Formula  Space group  Case  Functional  Remark  Result  experimental value
CaNiAu5As3 (calcium nickel gold arsenide)  Cmc21  -  r²SCAN  -  D_calc 11.45 g/cm³; signed distance to the hull of all other phases (positive above) 165 meV atom⁻¹; cohesive energy Ec 3.46 eV per atom; total density of states (TDOS) at EF 0.33 per eV per atom  -
Ti3OsReO10 (titanium osmium rhenium oxide)  P-421m  -  r2SCAN+U  -  total magnetic moment per atom 0.0 μB/atom  -
intermetallic YMn2Fe3  P6mm  -  r²SCAN  -  V/N 16 Å3/atom  -
CuCdAlTe3 (copper cadmium aluminum telluride)  Cm  -  HSE06+D3  -  bulk modulus K at the HSE06 level 55 GPa; shear modulus (HSE06) 21 GPa; HSE06 Young's modulus 56 GPa; average elastic wave velocity vm 2.15 km s⁻¹; minimum shear modulus 12.3 GPa  -
PbAlF7 (lead aluminum fluoride)  P2/c  -  r²SCAN  -  E_form -2.8 eV per atom  -
V2NF3  P4/mmm  -  r2SCAN+U  -  shear modulus G 93 GPa; Young's modulus (Y) 234 GPa  -
Cu4ZrO4 (copper zirconium oxide)  P2/c  -  r²SCAN  -  theoretical smallest valence-to-conduction band separation at the same k-point 1.80 eV  -
BiICl2  Cmcm  -  r2SCAN+rVV10  -  theoretical E_gap 2.4 eV  -
HfCuSi (hafnium copper silicide)  Pnma  (210) slab  r²SCAN  -  surface energy σ 1.8 J/m2  -
intermetallic MnGa2Al  P-1  -  r²SCAN  -  D_calc 6.12 g/cm³; signed distance to the hull of all other phases (positive above) 102 meV atom⁻¹; cohesive energy Ec 3.21 eV per atom; total density of states (TDOS) at EF 0.32 per eV per atom  -
ErMnO3 (erbium manganite)  Pnma  -  r2SCAN+U  4f levels left out  theoretical E_gap 0.6 eV  ErMnO3 (hexagonal, P63cm): band gap 1.6 eV (approximate value)
AlBO3 (aluminum orthoborate)  C2/c  -  r²SCAN  -  D_calc 3.55 g/cm³; cohesive energy Ec 6.56 eV per atom  -
Ni3TiO5 (nickel titanium oxide)  P3  -  r2SCAN+U  -  E_form -1.9 eV per atom  -
Fe2O(AsO4)  P21/c  -  r2SCAN+U  -  largest site-resolved magnetic moment 3.70 Bohr magnetons; saturation magnetization 0.00 T; FM stabilisation energy against the most favourable competing order -93 meV per magnetic atom  -
CsRb3MgCr3Cl12  R-3  -  r2SCAN+rVV10  -  total magnetic moment per atom 0.6 μB/atom  -
Cr3HfV2Te6 (chromium hafnium vanadium telluride)  P-31m  -  r2SCAN with spin-orbit coupling in second variation  -  r2SCAN m_orb at the site with the largest local moment 0.030 Bohr magnetons  -